Simulation summary

rVV10 predicts that VMo3S2Se6 (space group No. 156) has a magnetic moment per atom of 0.08 μB per atom. HSE06 predicts that VSe (space group P63/mmc) (-1.6% biaxial strain in the (0001) plane) (remark: not the ground state) has a magnetic moment per atom of 1.50 μB per atom. r2SCAN+rVV10 predicts that CaLa2VO6 (space group No. 148) has a magnetic moment per atom of 0.10 μB per atom. PBEsol+SOC gives ReTiMo2Te8 (space group No. 25) a magnetic moment per atom of 0.00 μB per atom. LDA gives Co4Ni (space group No. 71) ((100) in-plane biaxial strain of +1.2%) a magnetic moment per atom of 1.40 μB per atom. PBEsol predicts that Fe10SiGe (space group C2/m) has a magnetic moment per atom of 1.60 μB per atom. LDA predicts that In3V2NiSe6 (space group P-62m) has a magnetic moment per atom of 0.00 μB per atom. HSE06 predicts that CaCoPtO6 (space group No. 149) (fixed CaIrPtO6 cell) has a magnetic moment per atom of 0.33 μB per atom. LDA gives Fe2Rh (space group No. 227) a magnetic moment per atom of 1.34 μB per atom. AM05+SOC predicts that D022 VPd3 (space group I4/mmm) has a magnetic moment per atom of 0.10 μB per atom. PBEsol gives ordered Hf0.5Ti0.5Mn2 (space group No. 216) a magnetic moment per atom of 0.39 μB per atom. HSE06 gives YCo2P2 (space group No. 139) a magnetic moment per atom of 0.37 μB per atom.